## CsCl-type barium telluride
r2SCAN+rVV10 results
ΔH_f: -1.97 eV/atom
expt.: BaTe (Fm-3m): formation enthalpy = -269.6 kJ/mol

## monoclinic Cl12Fe12HgO13 [Pm, monoclinic]
r2SCAN+U results
ΔH_f: -1.38 eV/atom

## tetragonal CsP2Rh2 [I4/mmm, tetragonal]
r2SCAN+rVV10 results
ΔH_f: -0.86 eV/atom

## PbO2 [Pnma]
r2SCAN results
ΔH_f: -0.90 eV/atom
expt.: PbO2 (tetragonal, P42/mnm): formation enthalpy = -277.4 kJ/mol (298 K)